Computed values

Within linear response in r2SCAN, rhombohedral Sr2CuGa in R3m, #160 is found to have a total EPC strength of 0.35.

monoclinic Sc3PdGa3 in C2/m, #12 was studied in linear response in r2SCAN, where its total EPC strength equals 0.34.

orthorhombic Tb3Ni4Si4 in Immm, #71 was studied in linear response in r2SCAN, where its total EPC strength equals 0.57.

orthorhombic Nb4GaC2 in Cmcm, #63 was studied in linear response in r2SCAN, where its total EPC strength equals 0.43.

Within linear response in r2SCAN, tetragonal SrPd4P2 in P42/mnm, #136 is found to have a total EPC strength of 0.45.

Within linear response in r2SCAN, orthorhombic La6ZnSi2 in Ama2, #40 (spin-orbit: if heavy) is found to have a total EPC strength of 1.32.

PaAs in Fm-3m was studied in linear response in PBEsol, where its total EPC strength equals 0.07.

cubic AsTe in Fm-3m, #225 was studied in linear response in PBEsol, where its total EPC strength equals 0.89.

Within linear response in r2SCAN, cubic LiMgGe in F-43m, #216 (spin-orbit: if heavy) is found to have a total EPC strength of 0.49.

orthorhombic Sc2NiGaGe5 in Amm2, #38 was studied in linear response in r2SCAN, where its total EPC strength equals 0.48.

monoclinic Ba3Sn2N2 in P21/m, #11 was studied in linear response in PBEsol, where its total EPC strength equals 0.38.

Within linear response in r2SCAN, C16 Zr2Ni (spin-orbit: if heavy) is found to have a total EPC strength of 0.79.

Within linear response in r2SCAN, monoclinic Al4Se3S2 in C2/m, #12 is found to have a total EPC strength of 0.38.

Within linear response in PBEsol, tetragonal NbCuSi in P4/nmm, #129 is found to have a total EPC strength of 0.13.

tetragonal SrRhBe in P4/nmm, #129 was studied in linear response in r2SCAN, where its total EPC strength equals 0.18.

cubic MgNi6ZnN2 in Fm-3m, #225 was studied in linear response in PBEsol, where its total EPC strength equals 1.52.

cubic TaGe in P213, #198 was studied in linear response in PBEsol, where its total EPC strength equals 0.32.

tetragonal Mo3B2 in P4/mbm, #127 was studied in linear response in PBEsol, where its total EPC strength equals 0.62.

monoclinic HfTi5N5 in C2/m, #12 was studied in linear response in r2SCAN, where its total EPC strength equals 0.52.

Within linear response in r2SCAN, tetragonal NiZnAl4 in P4/mmm, #123 (spin-orbit: if heavy) is found to have a total EPC strength of 0.28.

cubic YMgCu4 in F-43m, #216 was studied in linear response in r2SCAN, where its total EPC strength equals 0.25.

Within linear response in PBEsol, rocksalt vanadium(IV) carbide in Fm-3m, #225 is found to have a total EPC strength of 0.83.

Within linear response in r2SCAN, HfZr5Zn4 in P4/mmm is found to have a total EPC strength of 0.64.

Within linear response in r2SCAN, hexagonal AlZr3N2 in P63/mmc, #194 is found to have a total EPC strength of 0.47.

Within linear response in r2SCAN, orthorhombic ScRuSi (spin-orbit: if heavy) is found to have a total EPC strength of 0.65.

Within linear response in PBEsol, monoclinic Sc8C2N3 in C2/m, #12 is found to have a total EPC strength of 0.54.

La5As4S in Immm was studied in linear response in r2SCAN, where its total EPC strength equals 0.18.

monoclinic RhHgTl3 in C2/m, #12 was studied in linear response in PBEsol, where its total EPC strength equals 0.66.

Zr5C4O in R-3m was studied in linear response in r2SCAN, where its total EPC strength equals 1.11.

Within linear response in PBEsol, hexagonal InTi3N2 in P63/mmc, #194 is found to have a total EPC strength of 0.53.

Within linear response in PBEsol, rhombohedral Bi3Te4 in R-3m, #166 is found to have a total EPC strength of 0.67.

Sm4RhIn in F-43m was studied in linear response in PBEsol, where its total EPC strength equals 0.46.